DFT results

At the r2SCAN level, the (0001) facet of Hf3ZrIn3 intermetallic in P6_3/m, no. 176 (12.5 Å film) shows an electron work function of 4.18 eV.
According to r2SCAN, Ti3Co2Au3 intermetallic in P-62m, no. 189 has a unit-cell edge length a of 6.837 Å, a unit-cell parameter c of 2.945 Å, a ρ_calc of 11.87 g/cc, a mean NN distance of 2.577 Å and a separation of the closest pair of atoms of 2.521 Å.